First-principles data

formula, method, remark, log10 of the reverse reaction rate per site in s⁻¹ at unit coverages and 300 °C
Al(CH₃)₃Cl(a) + RhCl₂(a) → Al(CH₃)₂Cl(a) + Rh(CH₃)Cl₂(a) on a Rh(111) surface, harmonic transition-state theory on r²SCAN+rVV10//rev-vdW-DF2, "the same calculation in rev-vdW-DF2 missed its lab check on barriers; only an estimate, as no saddle converged; the slab's lower magnetic state isn't used; further bonds break past the saddle", -0.8
the reaction MoO2Br* → MoOBr* + O* on Si-terminated tetragonal MoSi2(112), harmonic transition-state theory on RPBE//rev-vdW-DF2, -, 3.0